First-principles data

ωB97X-D3(BJ) gives the transition structure of the gas-phase WF6 + Si(OH)(CH3)(OSiH3)2 → W(OSi(CH3)(OSiH3)2)F5 + HF reaction (singlet path; second reactant: a molecular model of a silanol beside a methyl; surface modeled: a low-k organosilicate) an interatomic distance R(W-F) of the cleaving bond of 2.23 angstrom, a Mayer bond index of the breaking W···F bond of 0.46, an interatomic distance R(H-O) of the cleaving bond of 1.28 angstrom, a Mayer bond index of the breaking H···O bond of 0.33, a length of the forming W–O bond of 2.00 angstrom and a Mayer bond order of the incipient W···O bond of 0.83.
rev-vdW-DF2 on r2SCAN+rVV10 geometries gives Sb single atom + 21.8° 5/7 tilt GB (B-B bonds) in free-standing h-BN monolayer (remark: the same calculation in r2SCAN+rVV10 missed its lab check) a binding energy at the global-minimum site with respect to the free atom, positive if bound of 0.53 eV, a saddle-point energy for passing through, measured from the free-atom limit of 5.38 eV, a most favorable site energy, adatom on the perfect sheet as reference of -0.36 eV and an energy at the through-sheet saddle point with respect to an adatom on the defect-free sheet of 5.55 eV.